Simulation summary

According to PET-OMat-S+D3(BJ) (machine-learned potential), AlCuSe₂ (space group P4₂/m) has a formation energy of -0.4 eV per atom.
At the MS-PBEl level, chalcopyrite AgTlSe2 (space group I-42d) shows a formation energy of -0.2 eV per atom.
At the optB88-vdW level, IrMg₃Si₂Y₃ (space group P-62m) (remark: doubtful: it includes the strain energy of another functional's geometry) shows a formation energy of -0.7 eV per atom.
At the mBEEF level, Pb₃S₄Se₂Sn₃ (space group P3m1) (remark: doubtful: it includes the strain energy of another functional's geometry) shows a formation energy of -0.4 eV per atom.